DFT results

compound; space group; theory; remark; energy of mixing from Ca3Ag3PSb2 and Ca3Au3PSb2 in the P-62m structure [meV/atom]
Ca3AgAu2PSb2; Amm2, No. 38; BEEF-vdW; doubtful: the cell and its end members may not have kept one structure; -1.130